Simulation summary

α-quartz SiO2 in P3121; DFT-PBE; E − E(P6222) -3.42 meV per atom